Q: What does r²SCAN+U+rVV10 give for GaV$_{3}$O$_{6}$ [P1]?
A: The heat of formation is -2.42 eV atom⁻¹.

Task: estimate the r²SCAN result for BaFeAs2 [P21/m].
Answer: theoretical density 5.79 g/cc, energy relative to competing phases 33 meV per atom, cohesive energy E$_{c}$ 3.87 eV atom⁻¹ and density of states at the Fermi level 0.01 per eV per atom

Q: What does r²SCAN give for Ni3PtB [Pm-3m]?
A: The theoretical density is 11.53 g/cc, the cohesive energy E$_{c}$ is 5.12 eV atom⁻¹ and the density of states at the Fermi level is 0.84 per eV per atom.

Q: What does r²SCAN give for ScPdSn [P-62m]?
A: The calculated band gap E$_{g}$ is 0.00 eV.

Q: What does GGA-PBE give for TlHg$_{2}$F$_{3}$ [P4/nmm]?
A: The heat of formation is -1.36 eV atom⁻¹.

Q: What does r²SCAN+U give for Rb2NaNiF6 [I4/mmm]?
A: The average volume per atom is 14.4 Å^3/atom.

Task: estimate the r²SCAN+D4 result for Ag$_{2}$TeBr$_{6}$ [R$\bar{3}$].
Answer: theoretical density 5.12 g/cc and energy relative to competing phases 5 meV per atom

Task: estimate the GGA-PBEsol result for K$_{2}$CuF$_{4}$ [Cmce].
Answer: frontier d bandwidth W$_{d}$ 0.49 eV, t$_{max}$ (frontier d bands) 0.071 eV, dimensionality of the strong-hopping network 1 and spread of the on-site energies of the frontier d orbitals 0.00 eV

Task: estimate the r²SCAN result for Mo$_{2}$As$_{3}$P [Cm].
Answer: calculated band gap E$_{g}$ 0.00 eV

Q: What does GGA-PBE give for VReB$_{2}$ [I4$_{1}$md]?
A: The bulk modulus K is 323 GPa.

Task: estimate the r²SCAN+U result for Pb2CoTaO6 [Imm2, No. 44].
Answer: theoretical density 9.67 g/cc and energy relative to competing phases 105 meV per atom

Q: What does r²SCAN+rVV10 give for Sr$_{2}$CoNCl$_{2}$ [Immm]?
A: The average volume per atom is 20.4 Å^3/atom.

Task: estimate the r²SCAN+rVV10 result for H$_{5}$P$_{3}$O$_{10}$ [P1] (NM calculation).
Answer: average volume per atom 10.2 Å^3/atom

Q: What does r²SCAN+rVV10 give for RbNaB$_{2}$O$_{4}$ [P2$_{1}$/m]?
A: The average volume per atom is 14.1 Å^3/atom.

Q: What does HSE give for KCoO$_{2}$ [I$\bar{4}$2d]?
A: The E$_{g}$^HSE06 is 2.75 eV.

Experimentally, Y3Fe5O12 (Ia-3d) has a density of 5.188 g/cm³ (garnet, cubic, 293 K, X-ray).
Q: What does r²SCAN+U give for Y$_{3}$Fe$_{5}$O$_{12}$ garnet?
A: The theoretical density is 5.15 g/cc and the energy relative to competing phases is -4 meV per atom.